Calculated properties

Task: estimate the HSE06 hybrid DFT result for Be on B's site next to C on N's site in h-BN [P63/mmc] (at the measured lattice, charge +1, spin 1/2, about Cs symmetry, nucleus: B with 3 N at 1.44 to 1.46 Å, 1.46 Å from the atom with the most spin, mean of 2 alike, the higher in isotropic coupling's size of 2 such).
Answer: quadrupole coupling eQVzz/h of ¹¹B 3.79 MHz, field-gradient asymmetry η 0.10, net spin on the atom (in its Voronoi cell) 0.002 electrons, net s spin on the atom (in its PAW sphere) -0.003 electrons and net p spin on the atom (in its PAW sphere) -0.004 electrons